DFT results

amorphous 1:4:1 indium-gallium-zinc oxide, Ga atom (bonded to 5 O at 1.87 to 2.08 Å), undefected host, quenched structure no. 4 by r²SCAN with semicore states (remark: such values missed their lab check; a learned potential made the glass) => nuclear quadrupole coupling constant C_Q of ⁷¹Ga -19.1 MHz
HfZrO4 (Pc), C_O–Sc_Hf, polar orthorhombic phase, Hf and Zr in alternate (001) planes, charge 0, spin 1/2, on the O site with 2 Hf and 1 Zr at a mean 2.11 Å, about C1 symmetry, nucleus: Hf with 6 O at 2.09 to 2.39 Å and 1 C at 2.23 Å, 2.23 Å from the atom with the most spin by r²SCAN on HSE06 geometries (remark: this charge is never the stable one) => spin-up minus spin-down electron count in the atom's Voronoi cell 0.081 electrons
AlN, v_Al–v_N, spin-polarized, total moment 1 μB at charge state +1 and 0 μB at charge state 0, not the lowest-energy structure but a metastable one at charge state 0 by HISS + one-dimensional multiphonon theory with HSE06 coupling (remark: from an extrapolated curve; such values missed their lab check badly, and real capture can be far faster) => hole-capture cross section of the 0 charge state at 300 K, direct multiphonon process 2.2e-19 cm²
PtAl (P2_13), substrate-free layer, 0.73 nm thick, parallel to the (100) plane, 6 atomic layers, Al/Pt termination on both surfaces, each cut 0.92 Å above the next Al/Pt layer, ordered O adlayer on the top surface at 4.2 atoms/nm², T = 300 K, transport along the higher-conductance in-plane <100> direction by RPBE on rescaled r²SCAN geometries (remark: not checked against measurements) => conductance per unit width in the ballistic limit 3.25 G₀/nm, Sharvin conductance per unit cross section G_Sh/A 0.339 ×10¹⁵ S/m², ballistic conductance per unit area relative to bulk 1.46, conductivity relative to bulk at the same constant relaxation time 0.978, ballistic conductance relative to the clean film along the same crystal direction 0.708
O vacancy near the interface of orthorhombic HfO2(100) on amorphous Al2O3, 0.1 Å into the amorphous Al2O3 from interface 2, at a site bonded to 2 Al + 2 Hf, Fermi level at the VBM of orthorhombic HfO2, against O2 molecules by HSE06 (remark: one site in one model; not checked against measurements) => formation energy of the +1 charge state 1.70 eV, formation energy of the 0 charge state 5.78 eV, formation energy of the -1 charge state 11.15 eV, formation energy of the -2 charge state 16.62 eV
bare Ti(0001), C atom (in C3H7Si; bonded to 2 H and Si, and to 3 Ti of the surface; one of 2 alike) of reacted SiMe3Cl (split into C3H7Si (on Ti), 2 × H (on Ti) and Cl (on Ti)), coverage 0.84 per nm² by r²SCAN ΔSCF on r²SCAN+rVV10 geometries (remark: its lab check passed, but had no case like this; other products may be lower) => C 1s binding energy (referenced to the Fermi level, calibrated to one measured line) 283.54 eV
a shorted capacitor of polar (Pca21) Hf0.5Zr0.5O2 (001) between O-ended IrO2(100) electrodes, 8 cation planes thick, ordered alloy, rutile IrO2 strained to fit the film, abrupt single-domain model, polarization counted from cubic fluorite, with 1/2 O added for each outermost cation at its top interface, polarized toward the top interface by LDA on r²SCAN+rVV10 geometries (remark: not checked against measurements; an electrode reconstructed; the reference film became distorted at an interface; includes any change in the interface's reconstruction) => energy relative to the stoichiometric interface (O2 reference at 0 K, uncorrected) -1.30 eV per O added
bare Pt(111), C atom (in C5MoO5; bonded to O and Mo) of reacted Mo(CO)6 (split into C5MoO5 (on Pt) and CO (on Pt)), coverage 0.94 per nm² by PBEsol ΔSCF on r²SCAN+rVV10 geometries (remark: not checked against measurements; other products may be lower; a charge-transfer final state, so the main line may lie higher) => C 1s core-level shift (work function of the adsorbate-free surface added) with respect to C bound to O and Mo in gaseous molybdenum hexacarbonyl -1.72 eV
amorphous indium gallium oxide with an atomic In:Ga ratio of 1:2, O atom (bonded to 2 In and 2 Ga; 2.75 Å from the defect) at an O vacancy holding two H (charge 0; as two H on metals; the missing O was bonded to 3 Ga; nearest metals Ga at 1.9 Å, Ga at 2.3 Å, Ga at 2.7 Å, Ga at 3.0 Å and Ga at 3.3 Å) by HSE06 on r²SCAN geometries (remark: such values missed their lab check; a learned potential made the glass; includes a lasting rearrangement of the glass) => ¹⁷O QCC (C_Q) -1.66 MHz
amorphous In-Ga-Zn oxide (In:Ga:Zn = 1:1:4), O atom (neighbours Ga at 1.85 Å (which has 4 O), Zn at 1.94 Å (4 O), In at 2.05 Å (2 O); 3.57 Å from the defect) at an O vacancy holding one H (charge 0; as H on metal; the missing O was bonded to 1 In and 2 Zn; nearest metals Zn at 1.8 Å, Zn at 1.9 Å, In at 2.5 Å, Zn at 2.8 Å and In at 3.0 Å) by HSE06 on r²SCAN geometries (remark: not checked against measurements; a learned potential made the glass; this form is never the stable one in HSE06) => ¹⁷O isotropic hyperfine coupling constant -43.1 MHz, ¹⁷O hyperfine coupling A_xx (smallest-magnitude principal value) -23.1 MHz, intermediate-magnitude ¹⁷O A-tensor principal component -23.1 MHz, ¹⁷O hyperfine tensor eigenvalue of greatest magnitude -83.2 MHz
NbC (Fm-3m), interstitial V by PBEsol on r²SCAN geometries (remark: not checked against measurements; the ideal crystal is unstable in this method) => dissolution energy of V, referenced to bulk V 6.49 eV
WSi2, surface step with line direction [3-31] on the (110) plane, C11b type, unreconstructed, single-layer step, derived from a (5 4 -3) vicinal slab, terrace width 10.2 Å by r²SCAN+rVV10 on rescaled PBEsol geometries (remark: rough, as it depends on the slab's thickness; such dipoles came out smaller than the few measured ones) => step-induced dipole moment μ per edge repeat (μ > 0 lowers the work function) -0.069 D
4H-SiC (P6_3mc), Cl_C center, 4H host, defect with charge +1 and Cs point-group symmetry by r2SCAN (remark: the ground state's spin is unsure) => average Cl–Si bond length (3 bonds of the defect Cl, 96-site supercell, single k-point) 2.266 angstrom, total spin magnetic moment 0 μB
N2O adsorbed on Ir(111) precovered with 1.9 hfac per nm², 1.61 nm² cell, hfac: hexafluoroacetylacetonate by rev-vdW-DF2 => shortest N–Ir bond length between adsorbate and surface 1.99 angstrom, shortest O–Ir bond length between adsorbate and surface 2.05 angstrom, adsorbate N–N bond length 1.21 angstrom, d(N–O) in the adsorbate 1.36 angstrom
glassy La2Si2O7, reaction Si-O + H2 → Si-H + H-O of one molecule with one Si-O bond, for cleavage of one typical Si–O bond of length 1.61 Å, Si center bound to 4 O, departing O bound to 1 Si and 2 La, angles at O of 100° and 143° to the bond by transition-state theory on r²SCAN+rVV10 (remark: not checked against measurements; a learned potential made the glass; may be several orders of magnitude too high; the search is unsure in glasses with a metal; includes the molecule's move from another atom, where it may react more easily; the attacked bond doesn't fully break; no tunnelling or back reaction) => base-10 logarithm of the unimolecular rate constant in s⁻¹ for reaction of the pre-reactive complex at 25 °C -15.0
gaseous Co(acac)(OOH), acac: acetylacetonate by ωB97X-D3(BJ) => dipole moment 4.57 D